Computed values

Formula	Symmetry	System	Functional	Remark	Highest-frequency Γ mode without LO–TO splitting [cm⁻¹]
ThTeF2	Pmmn	-	SevenNet-l3i5 (machine-learned potential)	doubtful: it relaxed to a cell whose proportions differ from the given one's by over 8%; without LO-TO splitting	329
Co3Al4	#139	-	DFT-PBEsol	without LO-TO splitting	420
RePd4Ag	#47	-	MACE-MPA-0 (machine-learned potential)	without LO-TO splitting	182
Pt8Cu	I4/mmm	-	MACE-MPA-0 (machine-learned potential)	without LO-TO splitting	172
NbIr2Ru	Cmcm	-	MACE-MPA-0 (machine-learned potential)	without LO-TO splitting	209
Fe2Pt7	P-62m	-	PET-OMat-S (machine-learned potential)	without LO-TO splitting	224
NaMg4PAs2	#123	-	MACE-MPA-0 (machine-learned potential)	without LO-TO splitting	291
MnAuNiAl	#47	-	DFT (LDA)	not the ground state; without LO-TO splitting	332
Zr3Co8In	#156	spins ferromagnetic	DFT-PBEsol	without LO-TO splitting	313
HgIn4As4S	#160	-	PET-OMAD-S (machine-learned potential)	without LO-TO splitting	299
delta-VPO5	-	+1% uniaxial strain along [001]	DFT-r2SCAN	without LO-TO splitting	1207
C20H18N4	#2	-	r²SCAN+D3(BJ)	without LO-TO splitting	3203
Ta2Nb3Ag	#65	-	DFT-PBEsol	without LO-TO splitting	212
Mg3Pt3Ga2	#71	-	PET-OMat-S (machine-learned potential)	without LO-TO splitting	327
HfMnAg	#107	-	MACE-MPA-0 (machine-learned potential)	doubtful: it relaxed to a cell whose proportions differ from the given one's by over 8%; without LO-TO splitting	152
Li6AsBi	#187	-	PET-OMat-S+D3(BJ) (machine-learned potential)	without LO-TO splitting	483
Au2HgSiSe4	#121	-	DFT-PBEsol	without LO-TO splitting	369
TaCoNiAl5	#25	-	DFT-HSE06	without LO-TO splitting	426
PbZn4S2Te3	#8	-	PET-OMAD-S (machine-learned potential)	without LO-TO splitting	327
Co2TaAl	P4/mmm	-	PET-OMat-S (machine-learned potential)	without LO-TO splitting	336
Ru5Al6	#71	-	PET-OMat-S (machine-learned potential)	without LO-TO splitting	349
CuCoSnSe4	#74	-	MACE-MPA-0 (machine-learned potential)	without LO-TO splitting	246
BaNiGe2	#63	-	MACE-MPA-0 (machine-learned potential)	without LO-TO splitting	190
Co4NiCu3	#166	-	EAM (force field)	without LO-TO splitting	308
V2WAl	#131	-	PET-OMat-S (machine-learned potential)	without LO-TO splitting	384
Ti2CoAg	#139	-	PET-OMat-S (machine-learned potential)	without LO-TO splitting	236
Nb2Co5NiAl4	I4/mmm	-	PET-OMat-S (machine-learned potential)	without LO-TO splitting	382
Ti2Hf2O7	#12	-	MACE-MPA-0 (machine-learned potential)	without LO-TO splitting	826
AmOBr	-	2D sheet, +0.75% biaxial strain in its plane	DFT-r2SCAN	without LO-TO splitting	448
Ag2PdO2	Immm	-2% biaxial strain in the (010) plane	DFT (LDA)	without LO-TO splitting	518
YScAlN3	Imm2	-	PET-OMAD-S+D3(BJ) (machine-learned potential)	without LO-TO splitting	617
Fe2PtAl3	#123	-	DFT-PBEsol	without LO-TO splitting	377